Computed values

Pr₂IrPt₃ (R-3m); r2SCAN meta-GGA; projected density of states (PDOS) of platinum d orbitals at E_F: 0.50 per eV per Pt atom
LiFeS₂ (R3m); r2SCAN meta-GGA; theoretical electronic band gap: 0.8 eV
SnNb₂O₇ (Cmmm); r2SCAN+rVV10; volumetric mass density: 5.28 g/cm³; ΔE vs. competing phases: 154 meV/atom; E_coh: 6.18 eV per atom
Pd₂Te (Pnma); r2SCAN meta-GGA; theoretical electronic band gap: 0.0 eV
Sc₄MgFe₂Ni (R3m); r2SCAN meta-GGA; theoretical electronic band gap: 0.0 eV
Zr2GeO6 (P-1); r2SCAN meta-GGA; formation energy from the elements: -3.1 eV per atom
La2TiO5 (P21/c); r2SCAN+U; formation energy from the elements: -3.7 eV per atom
Sr₂RuH₆ (Fm-3m); r2SCAN meta-GGA; bulk modulus B_0: 53 GPa